{"compound": "α-quartz SiO2(0001) with 9.7 geminal silanols per nm², after adding 5.6 HCl per nm²", "system": "one impact of a neutral 25 eV Ar atom, incident along the normal, on a line that passes 1.41 Å from Cl 2.6 Å above the top and 1.92 Å from H 2.7 Å above the top, slab at 0 K, depths below the host's highest atom, negative above it", "method": "r2SCAN molecular dynamics", "remark": "the total energy wasn't well conserved; one trajectory, not a mean", "kinetic energy of the target slab 34 fs into the simulation [eV]": 7.29, "kinetic energy of the target slab 41.3 fs into the simulation [eV]": 7.82, "kinetic energy of the target slab 86.8 fs into the simulation [eV]": 10.64, "kinetic energy of the target slab 234.8 fs into the simulation [eV]": 8.70, "kinetic energy of the target slab 341.4 fs into the simulation [eV]": 6.80, "kinetic energy of the target slab 467.9 fs into the simulation [eV]": 4.17}
{"compound": "niobium diffusion along the Σ5 (210)[001] symmetric tilt grain boundary in fcc rhodium", "method": "r²SCAN", "remark": "this method missed its lab check", "energy of substitutional Nb relative to the lowest-energy Nb configuration there [eV]": 0.00, "relative energy of the substitutional Nb–vacancy pair on Rh sites, referenced to the most stable Nb state there [eV]": 0.92, "energy of interstitial or interstitialcy Nb above the most favourable Nb configuration there [eV]": 1.07}